diamond cubic Si, antimony-nitrogen pair (Sb_Si–N_i), charge +1, Cs symmetry, local vibrational mode: the highest of 2; RPBE at r2SCAN's lattice; harmonic wavenumber (64-site cell, one k-point) 903 cm-1
amorphous SiO2 with 4.1 OH per nm², band of the Si-O stretch of OH bonded to Si (mixed with the motion of the slab's own bonds; the higher in wavenumber of 2 such; one mode per cell) at the reacting site before the step O-H* + SiMe3Cl → O-SiMe2Cl* + CH4, 1.5 nm² cell; PBEsol (remark: such values missed their lab check in r2SCAN+rVV10; one small patch, and a learned potential made the glass); harmonic wavenumber 944 cm-1